First-principles data

formula & case & method & remark & result \\
\hline
2H-MoTe$_2$:Re (P63/mmc, [Re] = 2.6×10²⁰ cm⁻³, 2% of Mo sites) & no SOC, bulk layered, periodic neutral dopants at the undoped r2SCAN+rVV10 lattice constants, mm2 site & TASK on r2SCAN+rVV10 geometries & not checked against measurements; another form is close in energy, and other methods may prefer it & total spin moment per impurity 1 μ_B; spin magnetic moment at the Re site 0.60 μ_B; magnetization on the sites adjacent to Re -0.05 μ_B \\
2H-MoSe$_2$:Mn (P63/mmc, [Mn] = 6.7×10²⁰ cm⁻³, 4.17% of Mo sites) & no SOC, bulk layered, periodic neutral dopants at the undoped r2SCAN+rVV10 lattice constants, mm2 site & LAK on r2SCAN+rVV10 geometries & not checked against measurements; another form is close in energy, and other methods may prefer it & total spin moment per impurity 1 μ_B; spin magnetic moment at the Mn site 2.73 μ_B; magnetization on the sites adjacent to Mn -0.51 μ_B \\
cubic ZnS (F-43m) with In/(In+Zn) = 1.56% (4.0×10²⁰ cm⁻³) & neutral dopants in a periodic supercell, undoped r2SCAN lattice parameters, without SOC & r²SCAN & not checked against measurements; its carriers are neither clearly free nor bound & total spin moment per impurity 0.93 μ_B; spin magnetic moment at the In site 0.30 μ_B; magnetization on the sites adjacent to In 0.36 μ_B \\
γ-InSe (R3m) with 3.12 at.% of the Se sublattice occupied by N (5.3×10^20 cm^-3) & bulk layered crystal, ordered array of neutral dopants, site bonded to 3 In in the upper half of its layer (along z), undoped r2SCAN+rVV10 lattice, site symmetry 3m, no SOC & r2SCAN on r2SCAN+rVV10 geometries & not checked against measurements; another form is close in energy, and other methods may prefer it; its carriers are neither clearly free nor bound & total spin moment per impurity 0.95 μ_B; spin magnetic moment at the N site 0.38 μ_B; magnetization on the sites adjacent to N -0.01 μ_B \\
7.6×10²⁰ cm⁻³ Mg-doped SiC (polytype 3C, F-43m, Si-site dopant fraction 1.56%) & neutral dopants in a periodic supercell, undoped r2SCAN lattice parameters, without SOC & r²SCAN & not checked against measurements & total spin moment per impurity 2 μ_B; spin magnetic moment at the Mg site 0.05 μ_B; magnetization on the sites adjacent to Mg 0.69 μ_B \\
Re-substituted InGaZnO$_4$ (R3m, 11.1% of the Ga sublattice, 1.4×10²¹ cm⁻³) & non-SOC calculation, crystal with distinct Ga and Zn layers, ordered array of charge-neutral dopants, local symmetry C$_s$, undoped lattice constants from r2SCAN & TASK on r2SCAN geometries & not checked against measurements; another form is close in energy, and other methods may prefer it & total spin moment per impurity 4 μ_B; spin magnetic moment at the Re site 3.11 μ_B; magnetization on the sites adjacent to Re 0.24 μ_B \\
MgZnO2 (Pmc21) with Nb on 12.5% of the Mg sites (2.6×10²¹ cm⁻³) & ordered alloy, periodic array of neutral dopants, at the undoped r2SCAN lattice, no spin-orbit coupling & HSE06 on r2SCAN geometries & not checked against measurements; unreliable, as the coarse k-mesh may polarize the carriers falsely & total spin moment per impurity 2.03 μ_B; spin magnetic moment at the Nb site 1.50 μ_B; magnetization on the sites adjacent to Nb 0.10 μ_B \\
heavily vanadium-doped SiGe (F-43m, 1.5×10²¹ dopant atoms/cm³ on 6.25% of the germanium sites) & periodically doped ordered alloy, neutral impurities, r2SCAN cell parameters from before doping, excluding SOC & r²SCAN & not checked against measurements & total spin moment per impurity 2.33 μ_B; spin magnetic moment at the V site 2.02 μ_B; magnetization on the sites adjacent to V -0.09 μ_B \\
4H-SiC (P63mc) doped with 7.6×10²⁰ cm⁻³ Tl (1.56% of the Si sublattice) & neutral impurity under periodic boundary conditions, hexagonal-layer site surrounded by 4 C, site-symmetry group 3m, cell held at the undoped r2SCAN lattice, without spin-orbit coupling & r²SCAN & not checked against measurements; another form is close in energy, and other methods may prefer it; its carriers are neither clearly free nor bound & total spin moment per impurity 0.90 μ_B; spin magnetic moment at the Tl site 0.06 μ_B; magnetization on the sites adjacent to Tl 0.24 μ_B \\